At the r²SCAN on HSE06 geometries level, a defect pair of a titanium substitutional on aluminum and a germanium substitutional on aluminum (Ti_Al–Ge_Al) in wurtzite aluminium nitride (charge -1, spin 1/2, about Cs symmetry, nucleus: Al with 4 N at 1.86 to 1.90 Å, 3.32 Å from the atom with the most spin, mean of 2 alike) shows a ²⁷Al quadrupolar coupling constant of -2.56 MHz and a Voronoi atomic spin population ρ of 0.006 electrons.
According to PBEsol on HSE06 geometries, a defect pair of a zinc substitutional on aluminum and a carbon substitutional on aluminum (Zn_Al–C_Al) in sapphire (aluminum(III) oxide) (charge +3, spin 3/2, about C3 symmetry, nucleus: Al with 6 O at 1.81 to 2.03 Å, 1.93 Å from the atom with the most spin, mean of 3 alike) (remark: a state with opposed spins is lower; the ground state is unsure) has a ²⁷Al quadrupolar coupling constant of 4.76 MHz and a Voronoi atomic spin population ρ of -0.004 electrons.